CuAu (P4/mmm), (100) antiphase boundary, rigid-body shift (1/2)[011]; PBEsol on r2SCAN geometries (remark: the same calculation in r2SCAN missed its lab check); fault energy 74.4 mJ/m²
hydroxylated m-HfO₂(001) with 7.6 bridging OH/nm², band of the bend of OH bonded to two Hf (the highest in wavenumber of 3 such; one mode per cell) at the reacting site after the step O-H* + SiMe3(NMe2) → O-SiMe3* + HNMe2, 1.1 nm² supercell; r2SCAN+rVV10 (remark: such values missed their lab check in r2SCAN+rVV10; the product may have lower forms); harmonic wavenumber 1172 cm-1; harmonic wavenumber with D in place of H 846 cm-1